Simulation summary

Task: estimate the r²SCAN+rVV10 with HSE06 band edges result for MgCN2(11-20)/AlInN2(010) [wurtzite (10-10)].
Answer: VBO (MgCN2 relative to AlInN2) -0.77 eV and CBO (MgCN2 relative to AlInN2) 1.74 eV

Q: What does r²SCAN+rVV10 with HSE06 band edges give for Si(110)/AlSb(110)?
A: The VBO (Si relative to AlSb) is 0.23 eV and the CBO (Si relative to AlSb) is -0.21 eV.

Task: estimate the r²SCAN+rVV10 with HSE06 band edges result for Pt(111) on MgSiN2(010) (β-NaFeO2 structure).
Answer: electron injection barrier 3.48 eV

Q: What does HSE06 give for interstitial Cl at the TiGe2(010)/Ge(001) interface (1.24×10¹⁴ per cm²) (remark: another sort of site lies lower; an idealized interface; the same calculation in r2SCAN failed its lab check)?
A: The ΔΦBn (doped − undoped) is -0.05 eV.

Q: What does r²SCAN+rVV10 with HSE06 band edges give for a SmRh(100) contact on ThOSe(001) (remark: this method failed a lab check: a barrier's change between two metals on one substrate; 4f levels left out)?
A: The electron injection barrier is -0.08 eV and the hole injection barrier is 1.39 eV.

Task: estimate the r2SCAN result for the AlGaSb2(110)/Ag interface.
Answer: interfacial energy γ 0.65 J/m2

Task: estimate the r²SCAN+rVV10 with HSE06 band edges result for SiB3(010)/Ba2CaWO6(112).
Answer: VBO (SiB3 relative to Ba2CaWO6) 2.06 eV and CBO (SiB3 relative to Ba2CaWO6) 0.01 eV

Q: What does r²SCAN with HSE06 band edges give for the crystalline Cu3Ni–Al2O3 interface, with 4.5 interfacial O atoms per nm² (remark: a learned potential made the glass; doubtful)?
A: The hole injection barrier is 2.128 eV.